Formula, Space group, Case, Functional, Remark, Calculated E_gap [eV]
triclinic As2OS2, "P1, No. 1", "freestanding sheet, number of layers: 1", r2SCAN+rVV10, -, 2.06
orthorhombic GaYZr2, "Cmcm, No. 63", "(110) facet, 12.5 Å thin film", HSE, -, 0.00
HgZn2Te3, Cc, -, HSEsol, -, 1.22
tetragonal Ag3CaIn, "I4mm, No. 107", "(100) facet, 8.2 Å thin film", GGA-PBEsol, -, 0.00
CuF3, C2/m, -, HISS, -, 4.32
hexagonal AlCMoTi, "P63mc, No. 186", "(11-20) facet, 7.5 Å thin film", HISS, -, 0.00
monoclinic ordered ZrSe0.5Te1.5, "Pm, No. 6", "freestanding sheet, 2 monolayers", HSE06+D3(BJ), -, 0.00
Cu5Al, P-62m, "(10-10) surface, 7.6 Å film", HSE, -, 0.00
tetragonal Cs2Se4TlV, "I-42m, No. 121", "(100) facet, 4.2 Å thin film", HISS, -, 2.87
hexagonal ordered HfSb0.25As0.5P0.25, "P-6m2, No. 187", "(11-20) facet, 9.4 Å thin film", HSE, -, 0.00
BaAuNiSn2, P4/nmm, "(100) surface, 4.7 Å film", GGA-PBEsol, -, 0.00
NiPtO3, R-3, "(11-20) surface, 7.7 Å film", HISS, not the ground state, 1.07